Computed values

FHLa$_{2}$SSe (space group P3m1), superlattice period 1 + 1
functional: r2SCAN
ΔE$_{f}$: -2.60 eV atom⁻¹

As$_{2}$BeCs$_{2}$Rb$_{2}$ (space group R-3m)
functional: HSE06
volume: 41.5 Å^3/atom

NaCl-type magnesium selenide, -4.5% [111] uniaxial strain, lateral dimensions fixed
functional: HSE06
theoretical band gap: 2.40 eV
expt.: unstrained MgSe (zinc blende, F-43m): band gap = 4.05 eV (300 K)

S$_{2}$Se$_{2}$TeTi (space group P-1), at the lattice parameters of HfTeSe$_{2}$S$_{2}$
functional: HSE06+D3(BJ)
theoretical band gap: 0.61 eV

AlO$_{6}$PbSrTa (space group F-43m)
functional: SevenNet-l3i5 (machine-learned potential)
K$_{0}$: 173 GPa

trigonal barium disilicide, (10-10) plane strained biaxially by +0.75%
functional: PBEsol
mean density of states in a window of roughly ±0.2 eV centred on E$_{F}$: 0.374 states/eV per atom
Fermi-surface average of v$_{F}$: 5.883 10⁵ m/s
strain energy per atom: 1.000 meV per atom
average in-plane stress (tensile positive): 0.737 GPa

AcLuSe$_{3}$ (space group Cmcm)
functional: HSE06
ΔE$_{f}$: -2.21 eV atom⁻¹

CdZn3Te4 (space group P-43m)
functional: HSE06
theoretical band gap: 1.91 eV

Ba$_{2}$Cu$_{3}$S$_{5}$ (space group Cmmm), (001) plane strained biaxially by +1%
functional: PBEsol
theoretical band gap: 0.00 eV

AuMgSe$_{4}$Zn$_{2}$ (space group I-42m), (001) plane strained biaxially by +2.4%
functional: PET-OMAD-S (machine-learned potential)
min. optical phonon freq. at Γ (imag. as negative): 40.05 cm-1

Ga$_{3}$GdO$_{6}$ (space group R3)
functional: HSE06
remark: without LO-TO splitting
highest Γ-point phonon frequency: 699 cm-1

GePbS$_{2}$Sn$_{4}$Te$_{4}$ (space group Cm)
functional: PBEsol
ΔE$_{f}$: -0.31 eV atom⁻¹

CaSnF6 (space group Fm-3m)
functional: r2SCAN
remark: without LO-TO splitting
highest Γ-point phonon frequency: 630 cm-1

magnesium orthogermanate (space group Imma), uniaxial [001] strain of +2%
functional: GAM
theoretical direct band gap: 3.026 eV
expt.: Mg2GeO4 (spinel, Fd-3m): optical gap = 5.1 eV (film, spectroscopic ellipsometry)

Y2ZrIr3 (space group P-3m1)
functional: PET-OMat-S (machine-learned potential)
ΔE$_{f}$: -0.80 eV atom⁻¹

CsKPdH2 (space group I4mm)
functional: HSE06
remark: doubtful: it includes the strain energy of another functional's geometry
ΔE$_{f}$: -0.30 eV atom⁻¹

titanium(IV) nitride (space group R-3m)
functional: LDA
volume: 9.5 Å^3/atom

H$_{2}$HfSe (space group R3m)
functional: PBEsol
ΔE$_{f}$: -0.85 eV atom⁻¹

CdS$_{3}$Zn$_{2}$ (space group I-4m2)
functional: LDA
single-crystal elastic constant C33: 108.1 GPa
single-crystal elastic constant C44: 40.37 GPa
ν$_{H}$: 0.337
polycrystalline P-wave velocity: 5.061 km/s
shear sound speed (polycrystalline): 2.508 km/s
Debye temperature (elastic): 308.2 K

rubidium hafnium chloride (space group R-3)
functional: r2SCAN
min. optical phonon freq. at Γ (imag. as negative): 20.39 cm-1
average ε$_{∞}$: 2.766
isotropically averaged refractive index n(λ → ∞): 1.663
optical anisotropy Δn (n$_{e}$ − n$_{o}$): 0.000

IrNiCu (space group I4mm)
functional: HISS
remark: without LO-TO splitting
highest Γ-point phonon frequency: 269 cm-1

As$_{4}$In$_{5}$Sb (space group R3m), uniaxial [11-20] strain of -1.5%
functional: PBEsol
theoretical band gap: 0.00 eV

Ca$_{3}$GeO$_{8}$Sr$_{3}$ (space group C2/m), (001) plane strained biaxially by +3%
functional: PBEsol
strain energy per atom: 17.46 meV per atom
average in-plane stress (tensile positive): 5.733 GPa

CRuTiV (space group P-3m1)
functional: r2SCAN
a-axis lattice constant: 2.912 Å
c-axis lattice parameter: 12.99 Å
D$_{calc}$: 7.379 g/cm^3
average nearest-neighbor distance: 2.200 Å